adsorbed CoH(PF<sub>3</sub>)<sub>4</sub> on CoSi(100) (mixed Co/Si termination, P precoverage 5.1 nm⁻²) (slab area 1.56 × 10⁻¹⁴ cm² per cell) was studied in optB88-vdW//rev-vdW-DF2 (remark: the same calculation in rev-vdW-DF2 missed its lab check on clean surfaces), where its adsorbate binding energy (negative = attractive) equals -0.76 eV and its adsorption energy relative to that on the clean surface (positive = destabilized) equals 0.19 eV.

The recoil ejection of SiCl2 from the surface of NH<sub>2</sub>- and NH-bearing amorphous Si<sub>3</sub>N<sub>4</sub> in reconstructed form, with HCl added at 6.9 per nm² (single trajectory, recoil energy 28.07 eV, whole SiCl<sub>2</sub> group kicked along the outward surface normal, 2 Si–N bonds to the surface, group's Si atom 4.09 Å below the topmost atom, 1.16 nm² cell, 0 K) was studied in r²SCAN molecular dynamics (remark: a learned potential made the glass), where its angle between the SiCl velocity and the surface normal at the moment of escape equals 17 deg, its in-plane COM kinetic energy of the outgoing SiCl as it escapes the surface equals 0.08 eV, its ro-vibrational KE of SiCl upon detachment from the surface equals 0.65 eV, its kinetic energy in the slab upon escape of the SiCl species equals 3.57 eV and its maximum slab-atom displacement d<sub>max</sub> as the SiCl clears the surface equals 3.76 Å.

An O atom (bonded to 1 In and 1 Ga at 1.80 to 2.07 Å) in amorphous In-Ga oxide (In:Ga = 3:1) (defect-free, quenched sample 8) was studied in r2SCAN (remark: such values missed their lab check; a learned potential made the glass), where its ¹⁷O C_Q equals -5.76 MHz and its asymmetry parameter η of the electric field gradient tensor equals 0.78.

The etch step (*O)SiF3 + HCl(g) + NH3(g) → *OH + NH3(g) + SiClF3(g) (HCl breaking the last Si-O back bond, with NH3 as the proton's relay; once the site has reacted with 2 HF) on low-cristobalite SiO<sub>2</sub>(101) carrying 4.9 single silanol (≡Si–OH) sites per nm² (simulation box with 1.63 nm² in-plane area) was studied in HSE06-D3(BJ)//r²SCAN+rVV10 (remark: not checked against measurements; a proton is already shared or passed in the adsorbed state), where its total adsorption energy of the two co-adsorbed reactants (negative for exothermic adsorption) equals -1.98 eV.

Within HSE06 ΔSCF on r²SCAN geometries, Mg on Zr's site next to Sc on Zr's site in monoclinic ZrO2 [P21/c] (charge -1, atom: Sc with 6 O at 2.08 to 2.26 Å, part of the defect) (remark: such values missed their lab check, which had only other elements) is found to have a Sc 2p XPS chemical shift vs. Sc on the Zr site (q = -1) of 0.03 eV.

Within rev-vdW-DF2//r²SCAN+rVV10, the half-monolayer (2×1)-O structure on W(110), with O in threefold-coordinated hollows, after adsorbing F at an areal density of 21.2 × 10¹⁴ cm⁻² (periodic surface cell, 1.13 nm² in area) (remark: a rebuilt layer, which a real surface needn't reach; r2SCAN+rVV10 missed its lab check on level shifts) is found to have a vacuum level relative to the Fermi level of 6.56 eV and a work function change relative to the unmodified surface of 1.29 eV.

A Ga atom (neighbours O at 1.79, 1.85, 1.86 and 1.96 Å; nearest metal Ga at 2.90 Å; 1.8 Å from the defect) at an O vacancy (charge +2; the missing O was bonded to 3 Ga; nearest metals Ga at 1.8 Å, Ga at 2.0 Å, Ga at 2.3 Å, Ga at 2.5 Å and Ga at 3.2 Å) in amorphous In-Ga-O with In:Ga = 1:5 was studied in r2SCAN (remark: not checked against measurements; a learned potential made the glass; includes a lasting rearrangement of the glass; without the cell's charged background, about 0.2 eV higher per unit of positive charge; with the core hole its sign may differ), where its Ga 1s binding energy shift in the initial-state approximation, relative to the Ga mean in the pristine film equals 0.53 eV and its Ga 1s binding energy shift without final-state effects, relative to the same atom in the absence of the defect equals 0.61 eV.

the reaction Ru(Me-amd)2(CO)2* → Ru(Me-amd)2(CO)* + CO* on Ru(0001) precovered with 15.7 Zn per nm² (1.59 nm² cell, Me-amd: N,N'-dimethylacetamidinate) was studied in RPBE//rev-vdW-DF2, where its transition-state energy referenced to the vapour-phase reactant equals 3.00 eV.

the reaction CH3CH(CH3)CH3* → CH3CH(CH2)CH3* + H* on θ-CuAl2(101) was studied in non-spin-polarized r²SCAN+rVV10//rev-vdW-DF2 (remark: the same calculation in rev-vdW-DF2 missed its lab check; these minima needn't be the lowest), where its ΔE‡_fwd relative to the local minimum adjoining the TS on the reactant side equals 1.392 eV and its reverse activation barrier from the local minimum immediately after the transition state equals 1.124 eV.

Within RPBE, WC [P-6m2] (WC-type structure, under a constant hydrostatic pressure of 8 GPa, in tension along [2-1-10], other stresses relaxed, stress and strain counted from the hydrostatic state) (remark: not checked against measurements) is found to have an ideal tensile strength (first maximum of the true stress) of 65.3 GPa and an engineering strain corresponding to the ideal tensile strength of 22.5 %.

Within optB86b-vdW on r²SCAN geometries, Hf diffusion via vacancies in ZrC (zirconium(IV) carbide) [Fm-3m] (substitutional on the Zr site, paired with V_Zr) (remark: the same calculation in r2SCAN missed its lab check; a lower resting form isn't counted; a lower path may be missing) is found to have an activation energy for diffusion with a frozen-in vacancy concentration of 4.86 eV.

The band of the twist of CH2 bonded to C and Si (mixed with the rock of CH3 bonded to C; the higher in wavenumber of 2 such; one mode per cell) at the reacting site after the step O-H* + Si(nPr)Cl3 → O-Si(nPr)Cl2* + HCl on hydroxylated monoclinic HfO2(-111), with 2.3 terminal OH and 2.3 bridging OH per nm² (1.3 nm² cell) was studied in rev-vdW-DF2 (remark: not checked against measurements; the product may have lower forms), where its IR intensity per cell with the field normal to the surface equals 0.0 km/mol.